| compound | case | functional | remark | defect-induced Ta 4f XPS binding energy shift in the initial-state approximation, averaged over the 2 atoms forming the lower-valued of 2 sets located 1.9 Å from the center of the defect [eV] | initial-state Ta 4f core-level shift (CLS) in binding energy due to the defect for a single atom at 1.9 Å from its centre (higher in value of 2 inequivalent sites there) [eV] | defect-induced initial-state Ta 4f core-level shift for one atom 2.1 Å from the defect center [eV] | defect-induced Ta 4f BE shift without final-state effects (mean of 2 atoms 2.2 Å from the defect center) [eV] | defect-induced initial-state N 1s core-level shift for one atom 2.9 Å from the defect center [eV] | change in N 1s binding energy on introducing the defect (initial-state model, single atom, lower in value of 2 kinds of site 3.0 Å from the defect centre) [eV] |
|---|---|---|---|---|---|---|---|---|---|
| amorphous HfO<sub>2</sub> film with TaN(001) top and bottom electrodes and 4.8 × 10¹⁴ cm⁻² of extra oxygen | N vacancy (4.4 Å into the electrode from the electrode's outer plane; nearest its centre are Ta at 1.9 Å, Ta at 1.9 Å and Ta at 1.9 Å) in a stack | PBEsol on r²SCAN geometries | atoms' shifts narrowly missed their lab check; one small model of the interface; the stack has a lower, rebuilt form | -0.62 | -0.37 | -0.70 | -0.42 | -0.09 | -0.12 |